First-principles data

When trigonal La2Cs2TeSe3 (P3m1, trigonal) is calculated with r2SCAN meta-GGA, the softest optical mode frequency at q = 0 (negative if unstable) is 28.52 cm^-1. We ran PET-OMat-S (machine-learned potential) on tetragonal Pt5Rh (P4/mmm, tetragonal) and found that its softest optical mode frequency at q = 0 (negative if unstable) is 49.10 cm^-1.